Calculated properties

With PBEsol, we obtain for trigonal ordered ZnSe₀.₅Te₀.₅ [P3m1] (ε_biax = +2% in the (0001) plane) a lowest zone-centre optic mode frequency (negative when imaginary) of 44.45 cm^-1.
Calculations on CuAu-ordered Ga₀.₅Al₀.₅N [P4̄m2] (ε_biax = +2% in the (001) plane) with RPBE yield a calculated smallest direct gap of 2.422 eV.